{"compound": "α-cristobalite SiO2(101) surface with 4.9 single silanol groups/nm²", "system": "reaction O-Al(iBu)2* → O-AlH(iBu)* + Me2C=CH2 (β-hydride elimination; following O-H* + Al(iBu)3 → O-Al(iBu)2* + isobutane; the grafted Al is bonded to one O and one OH of the surface), cell area 1.63 nm²", "method": "r2SCAN+rVV10", "remark": "charges from the smooth valence density", "atoms-in-molecules (Bader) charge on the reacting aluminum in the activated complex [e]": 2.32, "atoms-in-molecules (Bader) charge on the reacting hydrogen in the activated complex [e]": -0.53}